Relaxed structures from a DFT study of these cases:
- Pd in place of one Si atom in the top plane of the Si-terminated MnP-type RhSi(011) surface; axes b < a < c
- Pd in place of one Si atom 1.4 Å below the Si-terminated MnP-type RhSi(011) surface; axes b < a < c
- Pd in place of one Si atom 2.6 Å below the Si-terminated MnP-type RhSi(011) surface; axes b < a < c
- Pd in place of one Si atom 4.2 Å below the Si-terminated MnP-type RhSi(011) surface; axes b < a < c

They can include metastable forms, forms that only their symmetry keeps from distorting, and reference structures, such as a clean host or a free molecule. Many lattices were held, and may come from another functional. Learned potentials proposed many of the starting structures, and made any amorphous part.

A slab (1 Pd, 32 Rh and 31 Si atoms), relaxed in rev-vdW-DF2 with the first 20 atoms held:
64
Lattice="9.0261 0 0 -2.1576 8.7645 0 0 0 23.6" pbc="T T F"
Si 0.008 1.305 5.5
Si 6.682 4.062 5.5
Si 3.442 5.688 5.5
Si 1.09 8.444 5.5
Rh -0.078 3.615 6.226
Rh 4.418 3.594 6.226
Rh -1.174 7.976 6.226
Rh 3.356 7.998 6.226
Rh 2.271 1.739 6.491
Rh 6.801 1.761 6.491
Rh 1.209 6.143 6.491
Rh 5.705 6.121 6.491
Si 4.537 1.292 7.217
Si 2.185 4.05 7.217
Si -1.054 5.675 7.217
Si 5.619 8.432 7.217
Si 1.077 0.468 8.293
Si 7.751 3.225 8.293
Si 4.511 4.85 8.293
Si 2.159 7.607 8.293
Rh -0.097 7.117 9.05
Rh 4.462 7.151 9.045
Rh 5.502 2.736 9.052
Rh 1.019 2.767 9.063
Rh 3.344 0.876 9.271
Rh 7.899 0.925 9.279
Rh 2.307 5.307 9.276
Rh 6.787 5.261 9.3
Si 5.639 0.448 9.975
Si 3.26 3.186 9.998
Si 0.044 4.827 9.999
Si 6.698 7.582 10.021
Si -0.206 2.381 11.112
Si 5.583 4.033 11.095
Si 3.235 6.776 11.088
Si -0.021 8.399 11.103
Rh 6.544 1.923 11.807
Rh 2.056 1.95 11.845
Rh 0.958 6.297 11.792
Rh 5.488 6.344 11.845
Rh 4.407 0.055 11.972
Rh 8.952 0.102 12.046
Rh 7.836 4.439 12.031
Rh 3.351 4.496 12.017
Si 4.316 2.36 12.727
Si 1.111 4.003 12.79
Si -1.255 6.761 12.783
Si 4.505 8.41 12.801
Si 6.691 3.171 13.938
Si 1.226 7.489 13.914
Si 4.323 5.823 13.96
Si 0.969 1.553 14.107
Rh 3.305 1.012 14.432
Rh 2.031 5.348 14.531
Rh 6.681 5.511 14.543
Rh 7.658 1 14.557
Rh 4.477 3.54 14.715
Rh -0.157 3.606 14.699
Rh -1.042 7.977 14.788
Rh 3.428 7.922 14.861
Si 5.699 7.504 15.313
Si 5.432 1.486 15.41
Si -0.103 5.869 15.431
Pd 2.076 2.894 15.887

A slab (1 Pd, 32 Rh and 31 Si atoms), relaxed in rev-vdW-DF2 with the first 20 atoms held:
64
Lattice="9.0261 0 0 -2.1576 8.7645 0 0 0 23.6" pbc="T T F"
Si 0.008 1.305 5.5
Si 6.682 4.062 5.5
Si 3.442 5.688 5.5
Si 1.09 8.444 5.5
Rh -0.078 3.615 6.226
Rh 4.418 3.594 6.226
Rh -1.174 7.976 6.226
Rh 3.356 7.998 6.226
Rh 2.271 1.739 6.491
Rh 6.801 1.761 6.491
Rh 1.209 6.143 6.491
Rh 5.705 6.121 6.491
Si 4.537 1.292 7.217
Si 2.185 4.05 7.217
Si -1.054 5.675 7.217
Si 5.619 8.432 7.217
Si 1.077 0.468 8.293
Si 7.751 3.225 8.293
Si 4.511 4.85 8.293
Si 2.159 7.607 8.293
Rh 4.455 7.155 9.039
Rh 5.506 2.734 9.062
Rh 1.013 2.774 9.054
Rh -0.094 7.119 9.059
Rh 3.348 0.876 9.254
Rh 7.893 0.93 9.275
Rh 2.31 5.308 9.265
Rh 6.786 5.258 9.295
Si 5.628 0.448 9.993
Si 3.261 3.18 9.995
Si 0.044 4.825 9.99
Si 6.692 7.577 10.001
Si -0.191 2.371 11.144
Si 5.592 4.019 11.103
Si 3.245 6.778 11.088
Si -0.007 8.415 11.119
Rh 6.556 1.91 11.831
Rh 2.105 1.98 11.775
Rh 0.975 6.291 11.775
Rh 5.503 6.335 11.831
Rh 4.4 0.061 12.021
Rh 8.952 0.101 11.966
Rh 7.85 4.45 12.032
Rh 3.377 4.496 11.997
Si 1.137 3.99 12.738
Si 4.283 2.368 12.775
Si -1.25 6.802 12.783
Si 4.537 8.387 12.771
Si 6.706 3.191 13.905
Si 1.231 7.481 13.889
Si 4.384 5.834 13.966
Rh 3.228 1.043 14.523
Rh 7.59 1.037 14.534
Rh 2.113 5.303 14.537
Rh 6.69 5.483 14.533
Rh -0.089 3.515 14.655
Rh 4.491 3.564 14.794
Rh 3.429 7.885 14.804
Rh -0.931 7.849 14.88
Si 5.402 1.434 15.308
Si 2.207 3.049 15.288
Si -0.075 5.748 15.32
Si 5.775 7.569 15.33
Pd 0.801 1.396 16.043

A slab (1 Pd, 32 Rh and 31 Si atoms), relaxed in rev-vdW-DF2 with the first 20 atoms held:
64
Lattice="9.0261 0 0 -2.1576 8.7645 0 0 0 23.6" pbc="T T F"
Si 0.008 1.305 5.5
Si 6.682 4.062 5.5
Si 3.442 5.688 5.5
Si 1.09 8.444 5.5
Rh -0.078 3.615 6.226
Rh 4.418 3.594 6.226
Rh -1.174 7.976 6.226
Rh 3.356 7.998 6.226
Rh 2.271 1.739 6.491
Rh 6.801 1.761 6.491
Rh 1.209 6.143 6.491
Rh 5.705 6.121 6.491
Si 4.537 1.292 7.217
Si 2.185 4.05 7.217
Si -1.054 5.675 7.217
Si 5.619 8.432 7.217
Si 1.077 0.468 8.293
Si 7.751 3.225 8.293
Si 4.511 4.85 8.293
Si 2.159 7.607 8.293
Rh 1.003 2.788 9.027
Rh 5.507 2.726 9.065
Rh -0.094 7.11 9.053
Rh 4.439 7.152 9.062
Rh 3.348 0.873 9.232
Rh 7.882 0.922 9.269
Rh 6.785 5.243 9.287
Rh 2.302 5.313 9.279
Si 5.606 0.439 10.04
Si 3.303 3.213 9.957
Si 0.044 4.839 10.023
Si 6.692 7.543 9.966
Si -0.222 2.382 11.105
Si 5.605 3.987 11.138
Si 3.248 6.748 11.136
Si 0.017 8.378 11.113
Rh 2.109 1.988 11.591
Rh 5.522 6.311 11.843
Rh 8.93 0.09 11.897
Rh 6.553 1.887 11.853
Rh 0.971 6.293 11.864
Rh 3.388 4.453 12.032
Rh 4.399 0.039 12.11
Rh 7.873 4.425 12.062
Si 1.139 3.949 12.796
Si 4.563 8.356 12.841
Si 4.261 2.299 12.894
Si -1.243 6.82 12.887
Pd 1.195 1.29 13.904
Si 6.817 3.063 13.953
Si 4.48 5.696 13.984
Si 1.342 7.394 14.022
Rh 7.733 0.883 14.642
Rh 2.212 5.185 14.615
Rh 6.814 5.366 14.604
Rh 0.006 3.444 14.799
Rh 3.555 0.878 14.871
Rh 4.632 3.454 14.911
Rh 3.569 7.754 14.885
Rh -0.826 7.724 15.092
Si 2.327 2.89 15.269
Si 5.843 7.377 15.349
Si 5.672 1.363 15.512
Si 0.047 5.645 15.454

A slab (1 Pd, 32 Rh and 31 Si atoms), relaxed in rev-vdW-DF2 with the first 20 atoms held:
64
Lattice="9.0261 0 0 -2.1576 8.7645 0 0 0 23.6" pbc="T T F"
Si 0.008 1.305 5.5
Si 6.682 4.062 5.5
Si 3.442 5.688 5.5
Si 1.09 8.444 5.5
Rh -0.078 3.615 6.226
Rh 4.418 3.594 6.226
Rh -1.174 7.976 6.226
Rh 3.356 7.998 6.226
Rh 2.271 1.739 6.491
Rh 6.801 1.761 6.491
Rh 1.209 6.143 6.491
Rh 5.705 6.121 6.491
Si 4.537 1.292 7.217
Si 2.185 4.05 7.217
Si -1.054 5.675 7.217
Si 5.619 8.432 7.217
Si 1.077 0.468 8.293
Si 7.751 3.225 8.293
Si 4.511 4.85 8.293
Si 2.159 7.607 8.293
Rh 1.015 2.785 9.012
Rh 5.497 2.742 9.088
Rh -0.086 7.111 9.074
Rh 4.455 7.15 9.067
Rh 7.902 0.923 9.239
Rh 3.35 0.884 9.289
Rh 6.778 5.244 9.284
Rh 2.3 5.311 9.263
Si 5.635 0.45 9.974
Si 3.277 3.189 10.023
Si 0.036 4.833 9.992
Si 6.7 7.566 10.004
Si -0.194 2.375 11.053
Si 3.195 6.77 11.089
Si 0.005 8.429 11.106
Si 5.519 3.947 11.224
Rh 6.651 1.835 11.702
Rh 2.005 2.008 11.738
Rh 0.905 6.303 11.832
Rh 5.484 6.323 11.821
Rh 8.986 0.071 12.027
Rh 7.822 4.417 12.008
Rh 3.272 4.583 11.977
Rh 2.26 8.763 12.012
Si 4.554 8.388 12.74
Si 1.076 3.997 12.776
Si -1.29 6.741 12.774
Pd 4.427 2.427 13.061
Si 0.993 1.486 13.933
Si 6.643 3.189 13.902
Si 4.289 5.735 13.971
Si 1.138 7.635 13.967
Rh 7.652 1.018 14.47
Rh 2.01 5.395 14.507
Rh 6.643 5.483 14.525
Rh -0.096 3.567 14.746
Rh 3.373 7.96 14.722
Rh -1.136 7.982 14.801
Rh 3.129 1.074 15.013
Si 5.42 1.539 15.28
Rh 4.41 3.735 15.328
Si -0.172 5.879 15.324
Si 5.617 7.507 15.265
Si 2.167 3.168 15.456

A slab (1 Pd, 32 Rh and 31 Si atoms), relaxed in rev-vdW-DF2 with the first 20 atoms held:
64
Lattice="9.0261 0 0 -2.1576 8.7645 0 0 0 23.6" pbc="T T F"
Si 0.008 1.305 5.5
Si 6.682 4.062 5.5
Si 3.442 5.688 5.5
Si 1.09 8.444 5.5
Rh -0.078 3.615 6.226
Rh 4.418 3.594 6.226
Rh -1.174 7.976 6.226
Rh 3.356 7.998 6.226
Rh 2.271 1.739 6.491
Rh 6.801 1.761 6.491
Rh 1.209 6.143 6.491
Rh 5.705 6.121 6.491
Si 4.537 1.292 7.217
Si 2.185 4.05 7.217
Si -1.054 5.675 7.217
Si 5.619 8.432 7.217
Si 1.077 0.468 8.293
Si 7.751 3.225 8.293
Si 4.511 4.85 8.293
Si 2.159 7.607 8.293
Rh 5.494 2.682 8.887
Rh 1.019 2.778 9.081
Rh -0.109 7.127 9.051
Rh 4.446 7.149 9.1
Rh 6.761 5.259 9.156
Rh 3.32 0.891 9.285
Rh 7.905 0.915 9.288
Rh 2.3 5.288 9.308
Si 5.63 0.494 9.997
Si -0.021 4.836 10.004
Si 6.67 7.529 10.029
Si 3.299 3.212 10.086
Si -0.248 2.411 11.085
Pd 5.351 4.013 11.12
Si 3.125 6.804 11.1
Si -0.078 8.483 11.085
Rh 0.832 6.377 11.746
Rh 6.595 1.826 11.841
Rh 1.996 2.026 11.85
Rh 5.365 6.502 11.921
Rh 4.33 0.094 11.983
Rh 8.925 0.138 12.037
Rh 7.848 4.416 12.075
Rh 3.075 4.654 12.195
Si 4.295 2.424 12.63
Si -1.339 6.762 12.752
Si 4.432 8.453 12.843
Si 0.967 4.103 12.921
Si 6.724 3.177 13.91
Si 1.115 7.508 13.93
Si 0.838 1.474 13.974
Si 4.222 5.883 14.004
Rh 3.195 1.107 14.456
Rh 6.602 5.494 14.511
Rh 7.607 0.988 14.618
Rh 4.432 3.601 14.647
Rh 2.004 5.368 14.795
Rh -1.162 7.975 14.767
Rh -0.113 3.545 14.908
Rh 3.303 7.959 14.865
Si 5.395 1.525 15.281
Si 2.196 3.069 15.367
Si -0.217 5.886 15.366
Si 5.602 7.502 15.357
